GGA-PBEsol predicts that the (100) surface of marcasite-type ruthenium diarsenide (film thickness 10.9 Å) has a surface energy of 2.3 J/m2.

HSE06@PBE gives LiBiSeTe (Pmn2_1, #31) a calculated smallest direct gap of 1.532 eV.

LDA gives Re2WO9 (P-3m1, #164) a density of 7.274 g/cm³ and a mean distance from W to its 6 nearest neighbours of 1.896 Å.

rev-vdW-DF2 predicts that a neutral Nb-on-Te antisite (next to 3 Nb) in NbWTe4 (P-6m2) (24-atom cell) has a density of states within about 0.4 eV of the Fermi level of 0.328 states/eV per atom.

GGA-PBE gives the (100) surface of TaNbN (P4/nmm, #129) (film thickness 4.7 Å) a work function of 3.8 eV.

GGA-PBE gives a neutral C vacancy (next to 3 Si and 1 Sn) in GeSi3C3Sn (P3m1, #156) (periodic cell with 32 atoms) a mean outward shift of the defect site's first shell of neighbours of -0.101 Å and a largest shift of a host atom of 0.361 Å.

HSE06@PBE predicts that α-quartz germanium oxide has a calculated smallest direct gap of 5.508 eV. When it is measured, the band gap is 6.6 eV (hexagonal, quartz type).

r²SCAN gives TaSi3C4 (P3m1, #156) (remark: doubtful: it includes the strain energy of another functional's geometry) a formation energy of -0.1 eV/atom.